AlGaZn (space group #166)
functional: GGA-PBEsol
calculated band gap Eg: 0.0 eV

SiS2 (space group P42/nmc), sheet, 4 layers
functional: RPBE+D3
calculated band gap Eg: 1.6 eV

(001)-oriented SnGeO4 surface (space group #88), t_film = 8.2 Å
functional: GGA-PBE
calculated band gap Eg: 1.1 eV

(010)-oriented Ir2MoZrSi2 surface (space group #26), t_film = 14.5 Å
functional: GGA-PBEsol
calculated band gap Eg: 0.0 eV

In2BrCl, sheet
functional: WC
calculated band gap Eg: 2.2 eV

(010)-oriented Ge5Si3C2 surface (space group #8), t_film = 3.7 Å
functional: LDA
calculated band gap Eg: 0.7 eV

B2 WMo (space group Pm-3m), (110) surface, 8.9 Å film
functional: r²SCAN
calculated band gap Eg: 0.0 eV

(001)-oriented orthorhombic NaBF4 surface, t_film = 10.4 Å
functional: HSE06@PBE
calculated band gap Eg: 10.0 eV

SnGeSe2 (space group #26), 2D form, layer number N = 1
functional: PBE0@PBE
calculated band gap Eg: 2.2 eV

MgSiO3 (space group #155)
functional: HSE06@PBE
calculated band gap Eg: 6.8 eV
experimental value: MgSiO3 (enstatite, Pbca): band gap 8.8 eV (300 K, normal-incidence specular reflectance)

(11-20)-oriented AlGa2PAs2 surface (space group #156), t_film = 6.0 Å
functional: PBE0@PBE
calculated band gap Eg: 1.7 eV

Ni3OsB4 (space group #6)
functional: MS2
calculated band gap Eg: 0.0 eV

MgSiN2, slab cut parallel to the (110) plane, thickness t ≈ 10 Å (ordered-cell indices), Ge substitution at the outermost Mg sites
functional: GGA-PBE
calculated band gap Eg: 2.2 eV

IrVO4 (space group #65)
functional: LDA
calculated band gap Eg: 0.0 eV

(10-10)-oriented GaN surface, t_film = 11.2 Å
functional: GLLB-SC
calculated band gap Eg: 2.9 eV
experimental value: bulk GaN (wurtzite, P63mc): band gap 3.42 eV (300 K)

(010)-oriented Si2GeN4 surface (space group #11), t_film = 4.4 Å
functional: LDA
calculated band gap Eg: 0.7 eV